Simulation summary

r2SCAN+rVV10 run on TaReSi (Pnma), (112) surface finished: surface energy per unit area = 2.6 J/m²
LDA run on ThWSi2 (Pnma), (103) surface finished: surface energy per unit area = 2.0 J/m²
r²SCAN run on Nb7Rh6 (R-3m), (10-17) surface finished: surface energy per unit area = 2.5 J/m²
r2SCAN+rVV10 run on (01-15) CuPd3Ca2 surface (R-3m, #166) finished: surface energy per unit area = 1.4 J/m²
r2SCAN+rVV10 run on (0001) Zr2AsTe2 surface (R-3m, #166) finished: surface energy per unit area = 0.2 J/m²
r2SCAN+rVV10 run on (10-12) MgBi2Ba3O9 surface (P6_3/mmc, #194) finished: surface energy per unit area = 1.2 J/m²
r²SCAN run on (211) IrMgLi2 surface (P-43m, #215) finished: surface energy per unit area = 0.9 J/m²
r²SCAN run on (31-1) Ag4In3AsSe8O32 surface (C2/m, #12) (remark: perhaps lowered by a distortion) finished: surface energy per unit area = 0.4 J/m²
r2SCAN+rVV10 run on (210) CdPt2Sb surface (Pbcm, #57) finished: surface energy per unit area = 1.1 J/m²
r²SCAN run on Hf2Cu2Ga3 (Cmcm), (010) surface finished: surface energy per unit area = 1.8 J/m²
r2SCAN+rVV10 run on (10-10) CdMgSeS surface (P3m1, #156) finished: surface energy per unit area = 0.5 J/m²
r²SCAN run on (11-3) double perovskite UMgSr2O6 surface finished: surface energy per unit area = 1.1 J/m²
r2SCAN+rVV10 run on (001) La5As4Se surface (Immm, #71) finished: surface energy per unit area = 1.0 J/m²
r²SCAN run on (10-12) Al2MgGe2 surface (P-3m1, #164) finished: surface energy per unit area = 0.7 J/m²
r2SCAN+rVV10 run on (302) pyrite-type MgTe2 surface finished: surface energy per unit area = 0.6 J/m²
r2SCAN+rVV10 run on (010) TlBrCl surface (Fmm2, #42) finished: surface energy per unit area = 0.1 J/m²
r²SCAN run on (130) CdCa2P2 surface (Cmc2_1, #36) finished: surface energy per unit area = 0.8 J/m²
GGA-PBEsol run on (001) Cu2Nb3 surface (I4/mmm, #139) finished: surface energy per unit area = 2.2 J/m²
r²SCAN run on (2-1-12) CaAs2O6 surface (P-31m, #162) finished: surface energy per unit area = 1.0 J/m²
r2SCAN+rVV10 run on (21-1) Hf4ON surface (P2_1/c, #14) finished: surface energy per unit area = 2.5 J/m²
r2SCAN+rVV10 run on Ga2SnTe (I-42d), (112) surface finished: surface energy per unit area = 0.7 J/m²
r²SCAN run on (001) MgCu2SiTeSe3 surface (Cm, #8) (remark: may be polar) finished: surface energy per unit area = 0.8 J/m²
r²SCAN run on (331) CdAu2Zr surface (Fm-3m, #225) finished: surface energy per unit area = 1.3 J/m²
r²SCAN run on BaTa6O16 (Amm2), (001) surface (remark: may be polar) finished: surface energy per unit area = 1.2 J/m²
r²SCAN run on (010) Zn5Ca2Si surface (Cmcm, #63) finished: surface energy per unit area = 0.9 J/m²
r²SCAN run on (101) IrTaTi4 surface (C2/m, #12) finished: surface energy per unit area = 2.3 J/m²
GGA-PBEsol run on (10-1) InAu6Mg3 surface (P2_1/m, #11) finished: surface energy per unit area = 0.9 J/m²
r²SCAN run on Hf6CN2 (P-31m), (2-1-11) surface finished: surface energy per unit area = 1.9 J/m²
r2SCAN+rVV10 run on TiNbN2 (P4/mmm), (100) surface finished: surface energy per unit area = 2.3 J/m²
r²SCAN run on (011) ZrRa2S4 surface (Pnma, #62) finished: surface energy per unit area = 0.4 J/m²
r2SCAN+rVV10 run on (210) cubic perovskite NbSrO3 surface finished: surface energy per unit area = 1.6 J/m²
r2SCAN+U+rVV10 run on Al2VO5 (Cmcm), (011) surface finished: surface energy per unit area = 1.2 J/m²